First-principles data

revTPSS predicts that monoclinic VHf2N3 (P2_1/m) (spin-polarized, FM) has a density of states within about 0.4 eV of the Fermi energy of 0.373 states/eV per atom, a spin polarisation near the Fermi level of 14.25 % and a largest atomic spin magnetic moment of 1.295 μ_B.